formula	case	theory	remark	¹⁷O quadrupolar coupling constant C_Q [MHz]	asymmetry parameter η of the electric field gradient tensor
non-crystalline InGaZnO4 formed by cooling at 3 kelvin per picosecond	O atom (bonded to 1 In, 1 Ga and 2 Zn; 2.93 Å from the defect) at interstitial H (charge +1; as a hydroxyl; nearest metals Zn at 2.4 Å, Zn at 2.5 Å, In at 2.6 Å, In at 2.8 Å and Ga at 3.3 Å)	r²SCAN	such values missed their lab check; a learned potential made the glass	-1.52	0.30